Computed values

With r2SCAN + spin-orbit coupling, we obtain for hole carriers in spinel ZnSc2Se4 (remark: The undoped crystal's own electrons and holes change the coefficient by 10 μV/K or more up to 10¹⁸ per cm³ at 600 K and up to 10¹⁹ at 900 K, and the second set's often at heavier doping and lower temperature too. Those values, of which some even have their sign reversed, hang on the gap, and on giving electrons and holes the same relaxation time. r2SCAN usually makes a gap too narrow. HSE06 gives these bands a gap of 0.85 eV) a Seebeck coefficient α for a doping density of 1e+18/cm³ at 600 K of 206 μV K⁻¹, a Seebeck coefficient α for a doping density of 1e+19/cm³ at 600 K of 362 μV K⁻¹, a Seebeck coefficient α for a doping density of 1e+20/cm³ at 600 K of 185 μV K⁻¹ and a Seebeck coefficient α for a doping density of 1e+21/cm³ at 600 K of 67 μV K⁻¹.